## CaLaB12 (P4/mmm)
r²SCAN results
shear modulus: 115 GPa
Young's modulus: 282 GPa
Poisson ratio: 0.22
density: 3.60 g/cm³
hydrostatic bulk modulus: 168 GPa
universal anisotropy index: 1.8

## Ca$_{2}$LaNiPt$_{8}$ (R$\bar{3}$m)
r²SCAN results
hydrostatic bulk modulus: 157 GPa